Computed values

The (100) surface plane of RuCoNi (space group C2/m) (10.5 Å film) was studied in SOGGA, where its work function equals 4.53 eV.
The (100) surface plane of Ta$_3$Ni$_4$ (space group I4/mmm) (4.7 Å film) was studied in r²SCAN, where its work function equals 4.15 eV.
The (100) surface of SrNiGe3 (space group I4mm) (8.7 Å film) was studied in GGA-PBEsol, where its work function equals 3.89 eV.
A slab cut parallel to the (010) plane of Ru$_2$PtGa$_3$ (about 13 Å thick ({110} on the underlying cubic axes)) was studied in rMS-RPBEl, where its work function equals 4.59 eV.
A slab cut parallel to the (100) plane of SrAu$_5$Zn (about 11 Å thick, with Pt for the outermost Au) was studied in MS-B86bl, where its work function equals 4.62 eV.
The (10-10) surface plane of Sc$_3$NiAl$_3$Si$_2$ (space group P-62m) (22.7 Å film) was studied in HISS, where its work function equals 3.39 eV.
The (100) surface plane of Fe$_2$Co$_5$Ge (space group Pbam) (7.3 Å film) was studied in GGA-PBEsol, where its work function equals 4.35 eV.
The (010) surface of RhNiCu2 (space group C2/m) (3.8 Å film) was studied in r²SCAN (remark: doubtful), where its work function equals 4.39 eV.
Within GGA-PBEsol, the (10-10) surface plane of La$_3$CoGa$_3$Sn$_2$ (space group P-62m) (6.4 Å film) is found to have a work function of 3.44 eV.
Within r²SCAN, the (001) surface of RuZnO4 (space group P2/c) (5.0 Å film) is found to have a work function of 5.78 eV.
The (001) surface plane of WMo$_2$Si$_6$ (space group Fmmm) (13.6 Å film) was studied in r²SCAN, where its work function equals 4.10 eV.
The (111) surface plane of WMo (space group Fd-3m) (10.9 Å film) was studied in TM, where its work function equals 4.19 eV.
Within GGA-PBEsol, the (10-10) surface of GdPdTl (space group P-62m) (6.7 Å film) is found to have a work function of 3.16 eV.
Within LDA, the (100) surface plane of LaAuInGa$_2$ (space group Imm2) (8.7 Å film) is found to have a work function of 4.18 eV.
The (110) surface of TiMnAl2 (space group P4/mmm) (3.9 Å film) was studied in SOGGA, where its work function equals 4.22 eV.
A 2D sheet of niobium disulfide (space group R-3m) (4 layers) was studied in r2SCAN+rVV10, where its work function equals 5.44 eV.